Simulation summary

CrB in Cmcm, No. 63, [001]–[010] shear strain: +3% by PBEsol+DMFT => maximum dynamically screened moment of a d shell in the paramagnetic state 0.181 Bohr magnetons, largest instantaneous d-shell magnetic moment 1.869 Bohr magnetons, quasiparticle mass enhancement 1.250